DFT results

| Compound | Space group | System | Theory | Remark | Result |
|---|---|---|---|---|---|
| SrMg2Ti2O7 | P1, triclinic | - | r2SCAN | doubtful | directionally averaged hole effective mass (harmonic mean) 1.793 m_0 |
| double perovskite Ca2LaTaO6 | - | - | r2SCAN | - | directionally averaged hole effective mass (harmonic mean) 3.072 m_0 |
| Pb2InNbO6 | Fm-3m | - | LDA | doubtful | directionally averaged hole effective mass (harmonic mean) 1.590 m_0 |
| C3H5N3O8 | Cmc21, orthorhombic | -1% biaxial strain in the (001) plane | HSE06+D3(BJ) | doubtful | directionally averaged hole effective mass (harmonic mean) 4.255 m_0 |
| gallium(II) sulfide | R-3m, rhombohedral | at 4 GPa | r2SCAN+D3(BJ) | - | directionally averaged hole effective mass (harmonic mean) 0.380 m_0 |
| Cd4S2SeTe | C2, monoclinic | - | r2SCAN | - | directionally averaged hole effective mass (harmonic mean) 0.298 m_0; energy relative to the P-4m2 ordering -5.355 meV per atom |
| Y3BiO6 | R-3, rhombohedral | - | AM05 | doubtful | directionally averaged hole effective mass (harmonic mean) 2.239 m_0 |
| Mg4Sn3GeN8 | P1, triclinic | - | TPSS | - | directionally averaged hole effective mass (harmonic mean) 0.452 m_0 |